| Formula | Symmetry | System | Method | Result |
|---|---|---|---|---|
| AlB2P3 | P3m1 | on the lattice of AlB2As3 | r2SCAN meta-GGA | mean NN distance 2.109 angstrom; average distance from the P site to the atoms in its nearest-neighbour shell 2.187 angstrom |
| AlPO4 | Cmmm | on the lattice of AlAsO4 | r2SCAN meta-GGA | mean NN distance 1.783 angstrom; mean P-site bond distance (CN = 6) 1.783 angstrom |
| tetragonal Ru3Pt2Ni | #123 | under biaxial strain of +1.5% in the (100) plane, other dimensions fixed | r2SCAN meta-GGA | mean NN distance 2.627 angstrom; smallest first-neighbour distance of platinum 2.686 angstrom; maximum first-shell Pt–neighbour separation r_max 2.785 angstrom |
| tetragonal PtAu2Zn3 | #123 | keeping the NiAu2Zn3 lattice | r2SCAN meta-GGA | mean NN distance 2.636 angstrom; mean Pt-site bond distance (CN = 8) 2.598 angstrom |
| trigonal SrZn2As2 | #164 | keeping the SrZn2P2 lattice | GGA-PBEsol | mean NN distance 2.561 angstrom; mean As-site bond distance (CN = 4) 2.474 angstrom |
| hexagonal W3Ta2C5 | #187 | keeping the W3Mo2C5 lattice | r2SCAN meta-GGA | mean NN distance 2.179 angstrom; mean Ta-site bond distance (CN = 6) 2.236 angstrom |
| tetragonal AlBAs2 | #115 | under biaxial strain of +1.5% in the (001) plane, other dimensions fixed | HSE06 hybrid DFT | mean NN distance 2.264 angstrom; smallest first-neighbour distance of boron 2.179 angstrom; maximum first-shell B–neighbour separation r_max 2.180 angstrom |
| monoclinic ordered In0.75Ga0.25Te0.5Se0.25S0.25 | #8 | +2.25% [001]/[010] shear strain | r2SCAN+D3(BJ) | mean NN distance 2.592 angstrom; smallest first-neighbour distance of tellurium 2.664 angstrom; maximum first-shell Te–neighbour separation r_max 2.836 angstrom |
| rhombohedral Al3B2P4Sb | #160 | keeping the Al3B2As4Sb lattice | r2SCAN meta-GGA | mean NN distance 2.246 angstrom; average distance from the P site to the atoms in its nearest-neighbour shell 2.297 angstrom |
| monoclinic Cu2CdSnSSe3 | #8 | uniaxial [010] strain of +3%, laterally clamped | r2SCAN meta-GGA | mean NN distance 2.422 angstrom; smallest first-neighbour distance of copper 2.304 angstrom; maximum first-shell Cu–neighbour separation r_max 2.499 angstrom |
| VO2 | Pnnm | on the lattice of MnO2 | GGA-PBEsol | mean NN distance 1.854 angstrom; mean V-site bond distance (CN = 6) 1.876 angstrom |
| trigonal KMgAsCl6 | #149 | keeping the KMgSbCl6 lattice | r2SCAN meta-GGA | mean NN distance 2.613 angstrom; mean As-site bond distance (CN = 6) 2.535 angstrom |